| Formula | Case | Theory | Remark | Reaction energy from the separated reactants to the adsorbed products [eV] | Overall energy change of reaction from isolated reactants to isolated products [eV] |
|---|---|---|---|---|---|
| hydroxylated monoclinic HfO2(-111), with 2.3 terminal OH and 2.3 bridging OH per nm² | reaction [C6H6N]* + MoCl5 → Cl* + [C6H6N]MoCl4 at a full inhibitor layer of aniline (bound by aniline + OH* → C6H6N* + H2O; 4.6 per nm²), 1.31 nm² cell | rev-vdW-DF2//r²SCAN+rVV10 | not checked against measurements | -1.37 | -0.68 |